Simulation summary

Q: What does DFT-HSE06 give for a gallium–tin defect pair (Ga_{Si}–Sn_{Si}) in α-quartz O2Si (remark: some electrons of Ga_Si–Sn_Si(-2) may be the host's own)?
A: The E_bind for Fermi energy at the conduction band edge (energy cost of separating the pair) is -1.02 eV.